Simulation summary

Within r2SCAN, a Ga atom (bonded to 5 O; to 4 O without the defect; 3.34 Å from the defect) at an O vacancy holding one H (charge +1; as H on metal; the missing O was bonded to 1 In, 1 Ga and 2 Zn; nearest metals Ga at 1.9 Å, In at 2.3 Å, Zn at 2.6 Å, Zn at 3.1 Å and In at 3.6 Å) in a-InGaZnO4 (remark: not checked against measurements; a learned potential made the glass; includes a lasting rearrangement of the glass; without the cell's charged background, about 0.2 eV higher per unit of positive charge; with the core hole its sign may differ) is found to have an initial-state Ga 1s binding-energy shift (relative to its element's mean in the defect-free film) of -0.18 eV and an initial-state Ga 1s binding-energy shift (relative to the same atom without the defect) of 0.05 eV.
Within r2SCAN, a Ga atom (bonded to 4 O; 3.89 Å from the defect) at interstitial H (charge -1; as a hydroxyl; nearest metals Zn at 2.2 Å, Zn at 2.3 Å, In at 2.5 Å, Zn at 2.7 Å and Zn at 2.9 Å) in In-Ga-Zn oxide (amorphous, 1:1:4 metal atomic ratio) (remark: not checked against measurements; a learned potential made the glass; metals trap two of the electrons, and in HSE06 such forms are almost never as stable as charge +1; includes a lasting rearrangement of the glass; without the cell's charged background, about 0.2 eV higher per unit of positive charge; with the core hole its sign may differ) is found to have an initial-state Ga 1s binding-energy shift (relative to its element's mean in the defect-free film) of 0.11 eV and an initial-state Ga 1s binding-energy shift (relative to the same atom without the defect) of -0.02 eV.
A Ga atom (bonded to 4 O; 3.49 Å from the defect) at an O vacancy holding one H (charge -1; as H on metal; the missing O was bonded to 1 In and 2 Ga; nearest metals Ga at 1.5 Å, Ga at 1.7 Å, In at 2.7 Å, Zn at 3.1 Å and In at 3.5 Å) in In-Ga-Zn oxide (amorphous, 1:3:2 metal atomic ratio) was studied in r2SCAN (remark: not checked against measurements; a learned potential made the glass; metals trap two of the electrons, and in HSE06 such forms are almost never as stable as charge +1; without the cell's charged background, about 0.2 eV higher per unit of positive charge; with the core hole its sign may differ), where its initial-state Ga 1s binding-energy shift (relative to its element's mean in the defect-free film) equals -0.10 eV and its initial-state Ga 1s binding-energy shift (relative to the same atom without the defect) equals -0.24 eV.
Within r2SCAN, a Ga atom (bonded to 4 O; 3.77 Å from the defect) at an O vacancy (charge 0; the missing O was bonded to 3 Ga; nearest metals Ga at 1.5 Å, Ga at 1.6 Å, Ga at 2.2 Å, Ga at 3.4 Å and Ga at 3.5 Å) in a-Ga2O3 (remark: not checked against measurements; a learned potential made the glass; with the core hole its sign may differ) is found to have an initial-state Ga 1s binding-energy shift (relative to its element's mean in the defect-free film) of -0.03 eV and an initial-state Ga 1s binding-energy shift (relative to the same atom without the defect) of 0.02 eV.
A Ga atom (bonded to 4 O; 3.23 Å from the defect) at interstitial H (charge -1; as a hydroxyl; nearest metals Ga at 2.4 Å, Ga at 2.4 Å, Ga at 2.6 Å, In at 2.9 Å and In at 3.1 Å) in amorphous In-Ga oxide (In:Ga = 1:1) was studied in r2SCAN (remark: not checked against measurements; a learned potential made the glass; it may ionize in a larger cell; metals trap two of the electrons, and in HSE06 such forms are almost never as stable as charge +1; includes a lasting rearrangement of the glass; without the cell's charged background, about 0.2 eV higher per unit of positive charge; with the core hole its sign may differ), where its initial-state Ga 1s binding-energy shift (relative to its element's mean in the defect-free film) equals 0.23 eV and its initial-state Ga 1s binding-energy shift (relative to the same atom without the defect) equals 0.29 eV.
Within r2SCAN, a Ga atom (bonded to 4 O; 3.52 Å from the defect) at an O vacancy holding two H (charge +2; as one H on metal and a hydroxyl; the missing O was bonded to 1 In and 2 Zn; nearest metals Zn at 1.9 Å, In at 2.2 Å, Zn at 2.4 Å, In at 3.1 Å and Zn at 3.6 Å) in In-Ga-Zn oxide (amorphous, 2:1:3 metal atomic ratio) (remark: not checked against measurements; a learned potential made the glass; without the cell's charged background, about 0.2 eV higher per unit of positive charge; with the core hole its sign may differ) is found to have an initial-state Ga 1s binding-energy shift (relative to its element's mean in the defect-free film) of -0.11 eV and an initial-state Ga 1s binding-energy shift (relative to the same atom without the defect) of 0.19 eV.
A Ga atom (neighbours O at 1.80, 1.81 and 1.87 Å; H at 1.65 Å; nearest metal Zn at 2.64 Å; 1.65 Å from the defect) at an O vacancy holding one H (charge +1; as H on metal; the missing O was bonded to 2 Ga and 2 Zn; nearest metals Ga at 1.9 Å, Zn at 2.1 Å, Zn at 2.5 Å, Ga at 3.0 Å and Zn at 3.1 Å) in In-Ga-Zn oxide (amorphous, 1:3:6 metal atomic ratio) was studied in r2SCAN (remark: not checked against measurements; a learned potential made the glass; without the cell's charged background, about 0.2 eV higher per unit of positive charge; with the core hole its sign may differ), where its initial-state Ga 1s binding-energy shift (relative to its element's mean in the defect-free film) equals -0.03 eV and its initial-state Ga 1s binding-energy shift (relative to the same atom without the defect) equals 0.14 eV.
Within r2SCAN, a Ga atom (bonded to 4 O; 2.37 Å from the defect) at interstitial H (charge -1; as a hydroxyl; nearest metals Zn at 2.4 Å, Ga at 2.4 Å, Zn at 2.4 Å, Zn at 2.7 Å and Zn at 2.7 Å) in amorphous Ga-Zn mixed oxide with a molar Ga-to-Zn ratio of 1:2 (remark: not checked against measurements; a learned potential made the glass; metals trap two of the electrons, and in HSE06 such forms are almost never as stable as charge +1; without the cell's charged background, about 0.2 eV higher per unit of positive charge; with the core hole its sign may differ) is found to have an initial-state Ga 1s binding-energy shift (relative to its element's mean in the defect-free film) of 0.01 eV and an initial-state Ga 1s binding-energy shift (relative to the same atom without the defect) of 0.12 eV.
A Ga atom (bonded to 5 O; 3.82 Å from the defect) at an O vacancy (charge +2; the missing O was bonded to 3 In and 1 Zn; nearest metals In at 2.4 Å, In at 2.5 Å, In at 2.6 Å, Zn at 2.8 Å and In at 3.5 Å) in In-Ga-Zn oxide (amorphous, 3:1:2 metal atomic ratio) was studied in r2SCAN (remark: not checked against measurements; a learned potential made the glass; without the cell's charged background, about 0.2 eV higher per unit of positive charge; with the core hole its sign may differ), where its initial-state Ga 1s binding-energy shift (relative to its element's mean in the defect-free film) equals -0.14 eV and its initial-state Ga 1s binding-energy shift (relative to the same atom without the defect) equals 0.19 eV.
A Ga atom (bonded to 4 O; 2.69 Å from the defect) at an O vacancy holding two H (charge +2; as one H on metal and a hydroxyl; the missing O was bonded to 2 In and 2 Zn; nearest metals In at 2.0 Å, Zn at 2.2 Å, In at 2.4 Å, Zn at 2.7 Å and Zn at 3.1 Å) in In-Ga-Zn oxide (amorphous, 3:1:1 metal atomic ratio) was studied in r2SCAN (remark: not checked against measurements; a learned potential made the glass; without the cell's charged background, about 0.2 eV higher per unit of positive charge; with the core hole its sign may differ), where its initial-state Ga 1s binding-energy shift (relative to its element's mean in the defect-free film) equals 0.06 eV and its initial-state Ga 1s binding-energy shift (relative to the same atom without the defect) equals 0.04 eV.
A Ga atom (neighbours O at 1.81, 1.81, 1.87 and 1.88 Å; nearest metal Ga at 3.11 Å) in In-Ga-Zn oxide (amorphous, 4:1:1 metal atomic ratio) (quenched structure 2, no defects) was studied in r2SCAN (remark: not checked against measurements; a learned potential made the glass), where its initial-state Ga 1s binding-energy shift (relative to its element's mean in the defect-free film) equals -0.17 eV.
A Ga atom (bonded to 4 O; 2.49 Å from the defect) at interstitial H (charge +1; as a hydroxyl; nearest metals Zn at 2.3 Å, Ga at 2.5 Å, In at 2.7 Å, Zn at 2.8 Å and Ga at 3.0 Å) in In-Ga-Zn oxide (amorphous, 1:2:1 metal atomic ratio) was studied in r2SCAN (remark: not checked against measurements; a learned potential made the glass; includes a lasting rearrangement of the glass; without the cell's charged background, about 0.2 eV higher per unit of positive charge; with the core hole its sign may differ), where its initial-state Ga 1s binding-energy shift (relative to its element's mean in the defect-free film) equals -0.01 eV and its initial-state Ga 1s binding-energy shift (relative to the same atom without the defect) equals -0.01 eV.